- wurtzite GaN (P6$_{3}$mc, #186), Hg on the Ga site, charge +1, spin 1, about Cs symmetry, nucleus: Ga with 4 N at 1.93 to 1.94 Å, 1.94 Å from the atom with the most spin, mean of 2 alike: DD-PBE0 on HSE06 geometries e²qQ/h for ⁶⁹Ga 10.9 MHz, local spin population from Voronoi analysis -0.004 electrons